| Crystal | Case | Functional | Remark | Result |
|---|---|---|---|---|
| reduced-density amorphous InGaZnO4 (ρ = 4.75 g cm⁻³) | O atom (bonded to 2 In and 2 Ga; 3.13 Å from the defect) at an O vacancy holding two H (charge 0; as two H on metals; the missing O was bonded to 1 In, 1 Ga and 1 Zn; nearest metals Ga at 2.0 Å, Zn at 2.2 Å, In at 2.2 Å, Ga at 3.0 Å and Zn at 3.7 Å) | r2SCAN | not checked against measurements; a learned potential made the glass; with the core hole its sign may differ | O 1s binding energy shift in the initial-state approximation, relative to the O mean in the pristine film 0.34 eV; ΔE_B(O 1s, initial state) with respect to the same site in the defect-free cell -0.01 eV |
| atomic O on the ferromagnetic Co(0001) surface | O at its most stable site, 2.1 atoms/nm² | r²SCAN+rVV10 on rescaled rev-vdW-DF2 geometries | the same calculation in rev-vdW-DF2 missed its lab check on pure metals | reaction energy for H2O(g) → O(ads) + H2(g) (negative if exothermic) -0.38 eV |
| non-crystalline SiO2 with 4.1 surface OH groups per square nanometer | reaction [C2H3O2]* + Ru(EtCp)2 → EtCp* + [C2H3O2]Ru(EtCp) (Ru(EtCp)2 = bis(ethylcyclopentadienyl)ruthenium) at a full inhibitor layer of acetic acid (bound by AcOH + OH* → C2H3O2* + H2O; 3.4 per nm²), less one molecule per cell,, cell footprint 1.45 nm², gas pressure set to 10 Pa | transition-state theory on HSE06-D3(BJ)//r²SCAN+rVV10 | not checked against measurements; from a constrained structure, not a true saddle; one patch of a glass that a learned potential made; the slab has a lower form; with estimated vibrations | log10 of the net rate per site in s⁻¹ at 150 °C, ignoring competing reactions -34.4; log10 of the net rate per site in s⁻¹ at 250 °C, ignoring competing reactions -28.5; log10 of the net rate per site in s⁻¹ at 350 °C, ignoring competing reactions -24.4 |
| unsupported 6-cation-layer slab model of the brookite TiO2 (001) surface | top and bottom surfaces each with 2 O swapped for as many NH per 50 Å², Miller indices of the 9.2 × 5.4 × 5.1 Å cell | r²SCAN+rVV10 | not checked against measurements | average bond length of 4-fold coordinated surface N 2.02 Å; average net atomic charge (Bader) of surface nitrogen with 4 cation neighbors -1.45 e; average metal–NH2 bond length of surface μ_2-NH2 2.10 Å; average Bader charge of surface NH2 bonded to 2 cations -0.52 e; average bond length of 2-fold coordinated surface O 1.84 Å; average net atomic charge (Bader) of surface oxygen with 2 cation neighbors -1.10 e |
| electron-induced heterolytic cleavage GeClI3 → GeI3⁺ + Cl⁻ in the gas phase | - | PBE0-D3(BJ)//ωB97X-D3(BJ) | not checked against measurements | reaction threshold energy from thermochemistry at 0 K 7.54 eV |
| amorphous HfO2 with 6.7 OH per nm² | dimethylbis(methylcyclopentadienyl)hafnium adsorbed on a full inhibitor layer of (dimethylamino)trimethylsilane (bound by SiMe3(NMe2) + H* → SiC3H9* + C2H7N; 2.5 per nm²), 1.19 nm² cell, gas at 10 Pa | transition-state theory on ωB97M-V//r²SCAN+rVV10 | not checked against measurements; one patch of a glass that a learned potential made; with estimated vibrations | common logarithm of the fraction of sites occupied by the intact molecule at equilibrium at 250 °C, disregarding reactions -6.8 |
| gaseous Al(C7H13N)Cl2H (C7H13N has SMILES C1CN2CCC1CC2) | from the crystal with space group P21/c, hypothetical packing copied from the Ga analogue | rev-vdW-DF2 | - | total dipole moment μ_tot 7.69 D; harmonic wavenumber of the lowest-frequency vibrational mode 50 cm^-1; average aluminum–chlorine bond length 2.148 Å; average aluminum–nitrogen bond length 2.015 Å |
| clean ruthenium (0001) surface | reaction [C4H7O]* + Ru(tmm)(CO)3 → [C4H7O]Ru(tmm)(CO)2* + CO (Ru(tmm)(CO)3 = tricarbonyl(trimethylenemethane)ruthenium) at a full inhibitor layer of butanal (bound by butanal → C4H7O* + ½ H2; 3.8 per nm²), less one molecule per cell,, cell footprint 1.57 nm², gas pressure set to 10 Pa | transition-state theory on rev-vdW-DF2//r²SCAN+rVV10 | not checked against measurements; from a constrained structure, not a true saddle; with estimated vibrations | decadic logarithm of the reverse reaction rate constant, k in s⁻¹, at 250 °C 6.9; log10 of the reaction probability per impingement at T = 250 °C -4.1 |
| AlN(10-10) with 1 ML NH2 atop surface Al and 1 ML H atop surface N (one per site) | band of the torsion of CH3 bonded to N (mixed with the torsion of CH3 bonded to C; one mode per cell) at the reacting site after the step N-H* + Hf(NEtMe)4 → N-Hf(NEtMe)3* + HNEtMe, lateral cell size 0.9 nm² | PBEsol | not checked against measurements; the product may have lower forms; less sure, as it couples to atoms that were held; rough, from few k-points | per-cell infrared absorption intensity summed over x and y in the surface plane 5.9 km/mol |
| uncovered (0001) face of alpha-phase Al2O3 | reaction MoF6 → MoF5* + F* (dissociative adsorption), 1.37 nm² slab cell | HSE06-D3(BJ)//r²SCAN+rVV10 | not checked against measurements | ΔE_rxn from the separated reactants to the product, at the most favourable site found -3.53 eV |
| gaseous chd | name: 1,3-cyclohexadiene | binary-encounter-Bethe (BEB) theory on Hartree-Fock orbitals with an ωB97M-V threshold | not checked against measurements | electron-impact ionization rate constant (Maxwellian EEDF, T_e = 2 eV) 5.2e-16 m³/s; electron-impact ionization rate constant (Maxwellian EEDF, T_e = 3 eV) 3.4e-15 m³/s; electron-impact ionization rate constant (Maxwellian EEDF, T_e = 5 eV) 1.9e-14 m³/s; electron-impact ionization rate constant (Maxwellian EEDF, T_e = 10 eV) 9.6e-14 m³/s |
| gaseous TiClBr3 | name: tribromochlorotitanium | CCSD(T)//ωB97X-D3(BJ) | not checked against measurements | adiabatic ionization potential 10.45 eV |